Computed values

Compound & Space group & Case & Theory & Remark & Result \\
\hline
gas-phase dissociative electron attachment e⁻ + ZnH(NMe2) → Zn(NMe2) + H⁻ & - & - & CCSD(T)//ωB97X-D3(BJ) & not checked against measurements & 0 K thermochemical limit for the reaction 2.80 eV \\
reaction Ti(N(CH3)2)2(NH)* → Ti(HN(CH3)2)(N(CH3)2)N* on N/Ti-terminated TiN(100) & - & - & optB88-vdW//rev-vdW-DF2 & this method puts whole depositions too far uphill & ΔE$_{r}$ (each adsorbed species calculated separately) 0.96 eV \\
amorphous In-Ga-Zn-O (In:Ga:Zn = 1:1:2) & - & O atom (bonded to 1 In, 1 Ga and 1 Zn; 2.95 Å from the defect) at interstitial H (charge -1; as a hydroxyl; nearest metals Ga at 2.4 Å, In at 2.7 Å, In at 2.8 Å, Zn at 3.0 Å and In at 3.0 Å) & HSE06 on r²SCAN geometries & such values missed their lab check; a learned potential made the glass; it may ionize in a larger cell; metals trap two of the electrons, and in HSE06 such forms are almost never as stable as charge +1; includes a lasting rearrangement of the glass & ¹⁷O quadrupolar coupling constant C_Q 5.27 MHz \\
O vacancy in amorphous In–Ga–O with a cation ratio In:Ga of 3:1 & - & mean over samples, Fermi level at the conduction band minimum, against ½O2 & HSE06 hybrid DFT & a learned potential made the glass; not checked against measurements & ΔE$_{f}$ of the most stable configuration among the sites, q = +2 1.28 eV; ΔE$_{f}$ of the most stable configuration among the sites, q = 0 2.29 eV \\
InGaZnO4 & P2/m & W on In's site next to a vacancy of Ga, Ga and Zn ordered in rows, charge +2, spin 1, on the In site with 6 O at a mean 2.19 Å, about C1 symmetry, nucleus: W with 7 O at 1.79 to 2.44 Å, part of the defect, 4.5 Å from the atom with the most spin & PBEsol on HSE06 geometries & transition-metal guests' couplings missed their lab check; the isotropic part lacks core polarization & axial hyperfine parameter b for ¹⁸³W (with A∥ = a + 2b) 0.02 MHz \\
SiFI_ads → SiF_ads + I_ads on silicon-terminated tetragonal MoSi$_{2}$(112) & - & - & optB88-vdW//rev-vdW-DF2 & not checked against measurements; the surface itself rearranges & ΔE$_{r}$ (each adsorbed species calculated separately) -0.15 eV \\
SiIOC(CH$_{3}$)(CHC(CH$_{3}$)(O))(ads) → SiOC(CH$_{3}$)(CHC(CH$_{3}$)(O))(ads) + I(ads) on NiSi(111) (Ni/Si-terminated) & - & - & harmonic transition-state theory on optB88-vdW//rev-vdW-DF2 & the same calculation in rev-vdW-DF2 missed its lab check on barriers & log10 k$_{fwd}$ (s⁻¹) at 200 °C 7.4; log10 k$_{fwd}$ (s⁻¹) at 300 °C 8.3; log10 k$_{fwd}$ (s⁻¹) at 400 °C 9.0 \\
AlH$_{3}$Cl* → AlH$_{3}$* + Cl* on Al/Sc-terminated Al$_{3}$Sc(111) & - & - & harmonic transition-state theory on rev-vdW-DF2 & this method missed its lab check on barriers & log10 k$_{fwd}$ (s⁻¹) at 200 °C 9.5; log10 k$_{fwd}$ (s⁻¹) at 300 °C 10.0; log10 k$_{fwd}$ (s⁻¹) at 400 °C 10.3; lg(k$_{rev}$/s⁻¹) at 300 °C, site-normalised, unit coverages 6.3 \\
cubic AlNi & Pm$\bar{3}$m & manganese diffusion via vacancies, on Al's site, paired with a vacancy of Al, rich limits set by the pure elements or spontaneous vacancies, ignoring other compounds & PBEsol on r²SCAN geometries & the same calculation in r2SCAN missed its lab check; diffusion in real samples may be far faster & Ni-rich activation energy for diffusion via equilibrium vacancies 3.18 eV; Al-rich activation energy for diffusion via equilibrium vacancies 4.30 eV \\
hydroxylated low-cristobalite SiO$_{2}$(101) with 4.9 non-geminal silanols per nm² & - & etch step (*O)3SiF + HF(g) → (*O)2SiF2 + *OH (HF breaking the Si-O back bond, with a neighbouring group of the surface as the proton's relay), 1.63 nm² cell & ωB97M-V//r²SCAN+rVV10 with a CCSD(T) cluster correction & r2SCAN+rVV10 missed its lab check on barriers & intrinsic activation energy (relative to the adsorbed reactant) 2.03 eV; transition-state energy relative to the separated reactants 1.44 eV; reverse reaction barrier 1.13 eV \\
Hf$_{0.5}$Zr$_{0.5}$O$_{2}$:Ge (polar orthorhombic, Pca2_1) with Ge on 3.12% of cation sites and 1.56% of O sites vacant, the vacancies uncompensated & - & stress-free, one quasi-random Zr16Hf15GeO63 cell & DFT (PBEsol) & not checked against measurements & average low-frequency dielectric constant at constant strain 25.7; average high-frequency dielectric constant ε$_{∞}$ 5.39; static dielectric constant along the long a axis at fixed strain 24.5; b-axis static k value at fixed strain 26.6; static dielectric constant along the polar c axis at fixed strain 26.1 \\
amorphous In-Ga-Zn-O (In:Ga:Zn = 2:1:2) & - & In atom (neighbours O at 2.08, 2.13, 2.15, 2.18, 2.21 and 2.44 Å; nearest metal Zn at 3.09 Å; 4.77 Å from the defect) at an O vacancy (charge +1; the missing O was bonded to 3 In; nearest metals In at 2.1 Å, In at 2.2 Å, In at 2.6 Å, In at 3.3 Å and Zn at 3.5 Å) & LAK on r²SCAN geometries & not checked against measurements; a learned potential made the glass; the isotropic part lacks core polarization; this form is never the stable one in HSE06 & isotropic part of the ¹¹⁵In hyperfine tensor 42.7 MHz; smallest-magnitude principal value of the ¹¹⁵In hyperfine tensor 41.3 MHz; ¹¹⁵In hyperfine coupling tensor principal component (intermediate in magnitude) 41.5 MHz; A$_{max}$(¹¹⁵In) (hyperfine principal value of largest magnitude) 45.1 MHz \\
bare TiSi$_{2}$(001) in the C54 phase & - & inhibitor layer of butylphosphonic acid (bound by BuPO3H2 → PC4H10O3* + H*), 1.57 nm² cell & optB88-vdW//r²SCAN+rVV10 & r2SCAN+rVV10 missed its lab check on layers' densities and losses; sensitive to the site; the slab has a lower form & reaction energy per added molecule from 0 to 0.6 per nm² -3.50 eV; reaction energy per added molecule from 0.6 to 1.3 per nm² -3.64 eV; reaction energy per added molecule from 1.3 to 1.9 per nm² -3.16 eV; reaction energy per added molecule from 1.9 to 2.6 per nm² -3.18 eV; reaction energy per added molecule from 2.6 to 3.2 per nm² -2.98 eV; reaction energy per added molecule from 3.2 to 3.8 per nm² -2.54 eV \\
O vacancy near the interfaces of HfO$_{2}$ over SiO$_{2}$ on Si(001) & - & 1.1 Å into the amorphous HfO2 from interface 2, the first interface of SiO2 with HfO2, total charge +1, reaction: H in the O vacancy → the vacancy + H on a nearby anion & r²SCAN + harmonic transition-state theory & one path at one site in one model; only H's modes are counted, with one too many at the saddle; no tunnelling; not checked against measurements & forward H/D kinetic isotope effect at 125 °C 0.6; forward H/D kinetic isotope effect at 400 °C 0.8 \\
gas-phase dissociative ionization e⁻ + SiMe(OH)2 → Si(OH)2 + CH3⁺ + 2 e⁻ & - & - & r²SCAN-D4//ωB97X-D3(BJ) & not checked against measurements & 0 K thermochemical limit for the reaction 11.98 eV \\
Ge & - & $\mathrm{O_{Ge}}$ defect, net spin 1 μB at charge -1 and 0 μB at charge -2 & HISS & it has rearranged away from the named sites; such barriers missed their lab check, and real ones can be far lower & E$_{b}$,n (classical, CC diagram, q = -1 before capture) 0.04 eV; Marcus barrier height for electron trapping at the defect with charge -1 0.03 eV; ΔE$_{b}$ for h⁺ capture (Marcus), initial charge state -2 0.70 eV \\